{"formula": "InAlGa2Sb4", "sg": "No. 25", "case": "uniaxially strained by +1.5% along [010]", "xc": "DFT (PBE)", "longest Ga–neighbour distance in the first coordination sphere [Å]": 2.735, "average transverse strain [%]": -0.379}
{"formula": "Ag2NiSn", "sg": "Fm-3m", "xc": "PET-OMat-S (machine-learned potential)", "c11 [GPa]": 79.36, "c12 [GPa]": 100.9, "c44 [GPa]": 44.67}